Simulation summary

Within DFT-r2SCAN, monoclinic Al3AsInP2Sb [Cm, no. 8] ((100) in-plane biaxial strain of +2%) is found to have a mean electron mass of 0.16 electron masses.